Simulation summary

Within rev-vdW-DF2, Ge3As2Te6 (Cm) is found to have a density of 5.99 g/cm³ and an energy above competing phases of 22 meV/atom. Experiment gives Ge3As2Te6 (trigonal, R-3m) a density of 6.29 g/cm³ (X-ray density).
YZr12C8O8 (R-3m) was studied in DFT-r2SCAN, where its density equals 5.75 g/cm³, its energy above competing phases equals 102 meV/atom, its cohesive energy equals 7.48 eV/atom and its states at Fermi level equals 0.12 per eV per atom.
Within DFT-r2SCAN, NaZr2N3 (P-3m1) is found to have a density of 5.30 g/cm³, an energy above competing phases of -117 meV/atom and a cohesive energy of 6.07 eV/atom.
Ba2PdGeSi2 (Pmm2) was studied in optB88-vdW, where its density equals 5.34 g/cm³, its energy above competing phases equals 27 meV/atom and its states at Fermi level equals 0.45 per eV per atom.
Within r2SCAN+rVV10, NaCaHO (P21/m) is found to have a density of 2.44 g/cm³, an energy above competing phases of 16 meV/atom and a cohesive energy of 3.91 eV/atom.
Within DFT-r2SCAN, Er4Mg7Ge6 (C2/m) is found to have a density of 5.85 g/cm³, an energy above competing phases of 47 meV/atom and a states at Fermi level of 0.39 per eV per atom.
PbLa2Bi9O2Se7 (Cm) was studied in DFT-r2SCAN, where its density equals 7.82 g/cm³, its energy above competing phases equals 117 meV/atom, its cohesive energy equals 3.52 eV/atom and its states at Fermi level equals 0.15 per eV per atom.
BeGeN2 (Pmc21) was studied in DFT-r2SCAN, where its density equals 4.96 g/cm³, its energy above competing phases equals -164 meV/atom and its cohesive energy equals 5.08 eV/atom.
YRu2As2 (I4/mmm) was studied in DFT-r2SCAN, where its density equals 8.39 g/cm³, its cohesive energy equals 5.28 eV/atom and its states at Fermi level equals 0.406 per eV per atom.
Sc2HfC3 (Immm) was studied in DFT-r2SCAN, where its density equals 6.65 g/cm³, its energy above competing phases equals 188 meV/atom, its cohesive energy equals 6.78 eV/atom and its states at Fermi level equals 0.48 per eV per atom.
Within DFT-r2SCAN, Cs2NiAs2 (Cmcm) is found to have a density of 4.86 g/cm³, an energy above competing phases of -34 meV/atom and a cohesive energy of 2.90 eV/atom.
V2Tc2Si (I4/mmm) was studied in DFT-r2SCAN, where its density equals 8.20 g/cm³, its energy above competing phases equals 113 meV/atom, its cohesive energy equals 5.80 eV/atom and its states at Fermi level equals 0.36 per eV per atom.
Within DFT-r2SCAN, ScW2Mo (P4/nmm) is found to have a density of 11.98 g/cm³, an energy above competing phases of 28 meV/atom, a cohesive energy of 6.37 eV/atom and a states at Fermi level of 0.57 per eV per atom.
Within DFT-r2SCAN, KNa3GeNb2TeO12 (C2/m) is found to have a density of 4.24 g/cm³, an energy above competing phases of 98 meV/atom and a cohesive energy of 4.98 eV/atom.
Within r2SCAN+rVV10, ZrSnS3 (R-3) is found to have a density of 4.20 g/cm³, an energy above competing phases of 88 meV/atom and a cohesive energy of 4.93 eV/atom. Measurements on ZrSnS3 (orthorhombic, Pnma) find a density of 4.302 g/cm³ (calculated from X-ray cell).
K2V2Mo2SiO12 (P212121) was studied in r2SCAN+rVV10, where its density equals 3.79 g/cm³, its energy above competing phases equals 61 meV/atom and its cohesive energy equals 5.78 eV/atom.
ordered Ta0.5Nb0.5Ru3 (Fm-3m) was studied in DFT-r2SCAN, where its density equals 12.59 g/cm³, its energy above competing phases equals 58 meV/atom, its cohesive energy equals 6.70 eV/atom and its states at Fermi level equals 1.03 per eV per atom.
Within DFT-r2SCAN, La4FeIr5 (Pmna) is found to have a density of 11.99 g/cm³, an energy above competing phases of 63 meV/atom, a cohesive energy of 6.25 eV/atom and a states at Fermi level of 0.78 per eV per atom.
CsRb2Bi2Ta3O12 (R-3m) was studied in DFT-r2SCAN, where its density equals 6.14 g/cm³, its energy above competing phases equals 59 meV/atom and its cohesive energy equals 5.64 eV/atom.
La2Pt6Si (P-3m1) was studied in DFT-r2SCAN, where its density equals 14.53 g/cm³, its energy above competing phases equals 42 meV/atom, its cohesive energy equals 6.26 eV/atom and its states at Fermi level equals 0.36 per eV per atom.
MgSiN2 (R-3m) was studied in DFT-r2SCAN, where its density equals 3.99 g/cm³, its energy above competing phases equals 293 meV/atom and its cohesive energy equals 5.06 eV/atom. Experimentally, MgSiN2 (Pna21) has a density of 3140 kg/m³ (ceramic, 300 K).
Within r2SCAN+rVV10, Y2PtN2 (I4/mmm) is found to have a density of 8.95 g/cm³, an energy above competing phases of -34 meV/atom, a cohesive energy of 6.55 eV/atom and a states at Fermi level of 0.06 per eV per atom.
Within r2SCAN+rVV10, Zn3Al2As4 (P-42m) is found to have a density of 4.81 g/cm³, a cohesive energy of 3.08 eV/atom and a states at Fermi level of 0.029 per eV per atom.
Mo12Ge12Si12H (Pm) (spin-unpolarized) was studied in DFT-r2SCAN, where its density equals 7.28 g/cm³, its cohesive energy equals 4.94 eV/atom and its states at Fermi level equals 0.087 per eV per atom.